KHgCrCl6 (P-31c, No. 163) was studied in r2SCAN+U+rVV10, where its valence-band separation E_v1 − E_v2 within the VBM spin channel equals 0.00 eV.